PBE0-D3(BJ) predicts that gaseous GeH2(NH3) has an electric dipole moment of 4.79 D, a HOMO level of -5.63 eV, a calculated HOMO/LUMO gap, ΔE$_H$-L of 4.59 eV, a ZPE correction to the electronic energy of 136.8 kJ/mol, a S°_298 of 284 J/(mol K) and a calculated harmonic wavenumber of the strongest IR absorption band of 1863 1/cm.
scalar-relativistic r²SCAN gives the ruthenium–indium neutral-atom pair in isolation (most stable electronic state found, plus sign indicates excess positive charge on the In side) a dipole moment at a separation of 0.35 Å of -0.11 D, a dipole moment at a separation of 0.4 Å of -2.08 D, a dipole moment at a separation of 0.45 Å of -2.78 D, a dipole moment at a separation of 0.5 Å of -3.17 D, a dipole moment at a separation of 0.6 Å of -1.43 D and a dipole moment at a separation of 0.7 Å of -1.22 D.